Simulation summary

C8H2Cl4O4 (C2/m), at 6 GPa by GW (G0W0 from PBEsol) -> calculated min. direct gap 5.008 eV